Simulation summary

We ran BEEF-vdW on La4AlPt3Ge4 (C2) and found that its DOS within ~0.4 eV of EF is 0.671 states/eV per atom and its energy relative to the composition-weighted average of LaAlGe and LaPtGe in their I41md forms is 10.25 meV/atom. When Sc3SiN (P4/mbm) is calculated with PBEsol, the DOS within ~0.4 eV of EF is 0.664 states/eV per atom, the modulus of rigidity (Hill average) is 77.97 GPa, the E_VRH is 194.0 GPa, the elastic constant C11 is 233.5 GPa, the elastic constant C12 is 76.56 GPa and the elastic constant C13 is 74.93 GPa. We ran WC on Re7Os (P-6m2) and found that its DOS within ~0.4 eV of EF is 0.801 states/eV per atom. When HfTiMoPt (I4/mmm) is calculated with mBEEF, the DOS within ~0.4 eV of EF is 0.639 states/eV per atom and the energy relative to the composition-weighted average of Hf2MoPt and Ti2MoPt in their P4/mmm forms is 19.46 meV/atom. We ran r²SCAN+SOC on Ca5Ag (P4/mmm) and found that its DOS within ~0.4 eV of EF is 0.958 states/eV per atom. We ran HSE06 on ZrTiTa2Si2 (P4mm) and found that its DOS within ~0.4 eV of EF is 0.345 states/eV per atom and its energy relative to the composition-weighted average of ZrTaSi and TiTaSi in their P4/nmm forms is 14.80 meV/atom. When CrNi4 (I4/m) is calculated with OFR2, the DOS within ~0.4 eV of EF is 1.339 states/eV per atom. We ran HSE06 on MnFeAgAl3 (I4/mmm) and found that its DOS within ~0.4 eV of EF is 0.246 states/eV per atom, its spin polarization near the Fermi level is -29.15 % and its highest spin moment of any atom is 3.711 Bohr magnetons. When Zr3Mo (Imma) is calculated with vdW-DF3-opt1, the DOS within ~0.4 eV of EF is 1.282 states/eV per atom. When BaSrNb2O6 (Fm-3m) is calculated with PBEsol, the DOS within ~0.4 eV of EF is 0.241 states/eV per atom, the modulus of rigidity (Hill average) is 93.10 GPa, the E_VRH is 239.8 GPa, the highest Γ-point phonon frequency of the simulation cell is 737.0 cm-1, the Poisson's ratio (Hill) is 0.288 and the aggregate compressional wave velocity VP is 7.017 km s⁻¹. We ran WC on Ru4NiPd3P4 (P-43m) (remark: doubtful) and found that its DOS within ~0.4 eV of EF is 0.520 states/eV per atom. When Ti2Zr2BiSb (Cmcm) is calculated with HSE06, the DOS within ~0.4 eV of EF is 0.656 states/eV per atom and the highest Γ-point phonon frequency of the simulation cell is 271.2 cm-1.